We ran r2SCAN-D4//ωB97X-D3(BJ) on the gas-phase conversion of WOCl3F to WOCl4 via protonolysis by HCl with release of HF (remark: the same calculation in ωB97M-V missed its lab check on transition metals' reaction enthalpies) and found that its enthalpy change from reactants to products at 298 K is 27.8 kJ mol⁻¹. We ran PW6B95-D3(BJ)//ωB97X-D3(BJ) on the gas-phase conversion of RuF5 to Ru(HCOO)F4 via protonolysis by HCOOH with release of HF (remark: the same calculation in ωB97M-V missed its lab check on transition metals' reaction enthalpies) and found that its enthalpy change from reactants to products at 298 K is -86.1 kJ mol⁻¹. We ran CCSD(T)//ωB97X-D3(BJ) on the gas-phase abstraction SiH3N(CH3)2 + O → SiH3N(CH2)(CH3) + OH and found that its enthalpy change from reactants to products at 298 K is -41.5 kJ mol⁻¹. We ran CCSD(T)//ωB97X-D3(BJ) on the gas-phase conversion of Si(CH3)4 to CH3Si(CH3)2PH2 via protonolysis by PH3 with release of CH4 and found that its enthalpy change from reactants to products at 298 K is -21.2 kJ mol⁻¹. When the gas-phase protolysis RuH2(O)F2 + H2 → RuH3(O)F + HF is calculated with CCSD(T)//ωB97X-D3(BJ) (remark: the same calculation in ωB97M-V missed its lab check on transition metals' reaction enthalpies; a species has a lower, rearranged form), the enthalpy change from reactants to products at 298 K is -47.8 kJ mol⁻¹. When the gas-phase ligand-exchange reaction RuH(O)F3 + BH3 → RuH2(O)F2 + BH2F is calculated with ωB97M-V//ωB97X-D3(BJ) (remark: not checked against measurements; a species has a lower, rearranged form), the enthalpy change from reactants to products at 298 K is -193.8 kJ mol⁻¹, the reaction free energy ΔG at 100 °C and 1 bar is -200.3 kJ mol⁻¹, the reaction free energy ΔG at 200 °C and 1 bar is -202.0 kJ mol⁻¹, the reaction free energy ΔG at 300 °C and 1 bar is -203.6 kJ mol⁻¹ and the reaction free energy ΔG at 400 °C and 1 bar is -205.1 kJ mol⁻¹. We ran PW6B95-D3(BJ)//ωB97X-D3(BJ) on the gas-phase silylation Ti(CH3CH(CH3)O)4 + SiH4 → Ti(CH3CH(CH3)O)3(SiH3) + CH3CH(CH3)OH (remark: not checked against measurements) and found that its enthalpy change from reactants to products at 298 K is 136.0 kJ mol⁻¹. We ran PBE0-D3(BJ)//ωB97X-D3(BJ) on the gas-phase ligand-exchange reaction VCl4 + Al(C2H5)3 → V(C2H5)Cl3 + Al(C2H5)2Cl (remark: not checked against measurements) and found that its enthalpy change from reactants to products at 298 K is -67.8 kJ mol⁻¹.